Simulation summary

r2SCAN predicts that tetragonal MnZn (P4/nmm) has an Im ε_inter at ħω = 0.5 eV of 37, an Im ε_inter at ħω = 0.75 eV of 40, an Im ε_inter at ħω = 1 eV of 34, an Im ε_inter at ħω = 1.25 eV of 21, an Im ε_inter at ħω = 1.5 eV of 21 and an Im ε_inter at ħω = 2 eV of 13.
r2SCAN gives perovskite YGaO3 (Pnma) a b-axis hole effective mass of 2.4 m₀, an a-axis hole effective mass of 4.3 m₀ and a m*h,∥c of 7.4 m₀.
r²SCAN+U gives triclinic Cs2Cu3NiF10 (P-1) a density-of-states mass of conduction electrons of 4.8 m₀, a conduction band effective density of states Nc at 300 K of 2.6e+20 cm^-3, an E(next same-spin CB) − E(lowest CB) of 0.15 eV, an energy separation to the opposite-spin conduction band minimum of 2.79 eV, an effective mass of holes of 7.2 m₀ and a m*_DOS,h of 6.3 m₀.
r2SCAN gives Mg3RuGa2 (Immm) a modulus of the gallium nuclear quadrupole coupling e²Qq/h of 27.2 MHz and a highest nuclear quadrupole resonance frequency of gallium of 13.9 MHz.